crystal & space group & case & functional & result \\
\hline
hexagonal ScCuSn & No. 186 & compare: structure & PBEsol against the same structure & relative energy ΔE$_{PBEsol}$ referenced to the lower-energy structure reported for the trial -2 meV per atom \\
hexagonal YbAuTl & No. 189 & - & r2SCAN meta-GGA & E$_f$ -0.64 eV/atom \\
hexagonal Re$_3$C & No. 194 & - & r2SCAN meta-GGA & E$_f$ 0.14 eV/atom \\
orthorhombic Sr$_7$Ge$_2$Te$_2$S$_7$ & No. 31 & - & r2SCAN meta-GGA & mass density 4.13 g/cm³; formation energy ΔE$_{cp}$ relative to the most competing phases 20 meV per atom; cohesive energy 4.44 eV/atom; total DOS at the Fermi energy 0.00 per eV per atom \\
hexagonal Lu$_5$Pb$_3$ & No. 193 & - & r²SCAN+rVV10 & maximum plasma frequency over all directions 2.08 eV; difference between the maximum and minimum plasma frequencies 0.53 eV \\
orthorhombic K$_2$AgSb & No. 63 & - & r²SCAN+rVV10 & static dielectric constant 10.4 \\
hexagonal LaMg$_3$N$_3$ & No. 176 & - & HSE06 hybrid DFT & net magnetization 0.00 μ_B/atom \\
Li2Ni3P & P-3m1 & - & DFT (PBE) & volume per atom 10.4 Å³/atom \\